An O atom (bonded to 2 Ga and 1 Zn; 3.66 Å from the defect) at interstitial H (charge -1; as a hydroxyl; nearest metals Ga at 2.4 Å, Ga at 2.5 Å, Zn at 2.8 Å, Ga at 2.9 Å and Ga at 3.1 Å) in amorphous InGaZnO4 was studied in r²SCAN (remark: such values missed their lab check; a learned potential made the glass; metals trap two of the electrons, and in HSE06 such forms are almost never as stable as charge +1), where its quadrupole coupling C_Q of ¹⁷O equals 5.69 MHz and its field-gradient asymmetry η equals 0.38.